Computed values

monoclinic HfNi2O5 (space group P21/c) / r2SCAN+U (remark: the magnetic order is undecided) / maximum on-site magnetic moment: 1.66 Bohr magnetons / Js: 0.14 T / modulus of the electron spin polarization P(EF): 100 % / energy of the lowest non-ferromagnetic order relative to the ferromagnetic state: -21 meV per magnetic atom
orthorhombic IrSb2O5 (space group Pbcn) / r2SCAN+rVV10 / average volume per atom: 14.1 A^3/atom
trigonal ZrRhTe4 (space group P-3m1) / r2SCAN+rVV10 / average volume per atom: 27.3 A^3/atom
monoclinic Pb7C2 (space group P21/m) / PET-MAD, harmonic, on a structure that the potential relaxed and DFT didn't / minimum optical mode frequency at Γ from a machine-learning force field (MLFF, imaginary modes negative): 6 1/cm / highest Γ-point phonon frequency without LO-TO splitting (machine-learning potential): 1622 1/cm / minimum phonon frequency over cell-doubling q-points with a machine-learned interatomic potential (negative values denote imaginary frequencies): 3 1/cm / largest imaginary phonon frequency from a machine-learning potential (given as negative, 0 if none): 0 1/cm / maximum phonon frequency (machine-learning potential): 1648 1/cm / ⟨ωph⟩ (ML potential): 238 1/cm
orthorhombic Nb2Ag2S5 (space group Pnma) / r2SCAN+rVV10 / average volume per atom: 20.1 A^3/atom
monoclinic ZrZn2GeN4 (space group Pc) / r2SCAN meta-GGA / magnetic moment: 0.00 μ_B/atom
rhombohedral TiKTe2 (space group R-3m) / r2SCAN meta-GGA / calculated energy band gap: 0.00 eV
triclinic VRuAl2O6 (space group P1) / r2SCAN+U / heat of formation: -2.55 eV atom⁻¹
orthorhombic MoIr3O8 (space group Immm) / r2SCAN meta-GGA / maximum on-site magnetic moment: 0.61 Bohr magnetons / Js: 0.00 T / modulus of the electron spin polarization P(EF): 0.00 % / energy of the lowest non-ferromagnetic order relative to the ferromagnetic state: -24.2 meV per magnetic atom
tetragonal Fe3Sc2Si3 (space group P4/nmm) / r2SCAN meta-GGA / theoretical density: 4.77 g/cm³ / decomposition energy ΔEd (compound minus competing phases): 19 meV/atom / cohesion energy: 5.07 eV atom⁻¹ / total density of states (TDOS) at EF: 0.43 per eV per atom
orthorhombic Mo2TiN4 (space group Pnnm) / the RPA on formation and cohesion (on r2SCAN's orbitals) (remark: from hcp Ti) / formation energy in the random phase approximation: -0.84 eV atom⁻¹
cubic SnCu4Mn (space group F-43m) / the RPA on formation and cohesion (on r2SCAN's orbitals) (remark: from α-Mn and white Sn) / formation energy in the random phase approximation: -0.10 eV atom⁻¹
monoclinic Ni2Cu2O5 (space group C2/m) / r2SCAN+U / average volume per atom: 9.8 A^3/atom
Sr2As3O9I (space group P-3) / r2SCAN+rVV10 / average volume per atom: 15.8 A^3/atom
rhombohedral WTa3ZrScC4 (space group R3m) / r2SCAN meta-GGA / heat of formation: -0.70 eV atom⁻¹
monoclinic AlMnSi2 (space group P21/m) / r2SCAN meta-GGA (remark: the magnetic order is undecided) / maximum on-site magnetic moment: 2.47 Bohr magnetons / Js: 0.41 T / modulus of the electron spin polarization P(EF): 25 % / energy of the lowest non-ferromagnetic order relative to the ferromagnetic state: 0.0 meV per magnetic atom
monoclinic CoCuSe2 (space group Cm) / r2SCAN meta-GGA / theoretical density: 5.70 g/cm³ / decomposition energy ΔEd (compound minus competing phases): 79 meV/atom / cohesion energy: 3.66 eV atom⁻¹ / total density of states (TDOS) at EF: 0.72 per eV per atom
orthorhombic ZrMnO3 (space group Pnma) / PBEsol+DMFT at 600 K, paramagnetic / largest DMFT instantaneous local moment m_inst along the spin quantisation axis: 4.86 Bohr magnetons / largest long-lived local moment of the paramagnet along a single axis from dynamical mean-field theory: 4.85 Bohr magnetons / DMFT band gap in the paramagnetic phase: 4.2 eV
CaBiGaO4 (space group Pbca), no spin / r2SCAN+U / heat of formation: -2.27 eV atom⁻¹
orthorhombic AuCuS (space group Cmcm) / r2SCAN meta-GGA / heat of formation: -0.14 eV atom⁻¹
triclinic Te2SO3 (space group P1) / r2SCAN+rVV10 / theoretical density: 4.55 g/cm³ / decomposition energy ΔEd (compound minus competing phases): 62 meV/atom / cohesion energy: 3.61 eV atom⁻¹ / total density of states (TDOS) at EF: 0.12 per eV per atom
orthorhombic RuScFeO5 (space group Cmc21) / r2SCAN+U / magnetic moment: 0.00 μ_B/atom
orthorhombic Fe3ZrSc2Ge3 (space group Pnma) / DFT (PBEsol) / heat of formation: -0.64 eV atom⁻¹
monoclinic Ti2O3 (space group Cc) / r2SCAN+U / maximum on-site magnetic moment: 0.68 Bohr magnetons / Js: 0.00 T / energy of the lowest non-ferromagnetic order relative to the ferromagnetic state: -37.3 meV per magnetic atom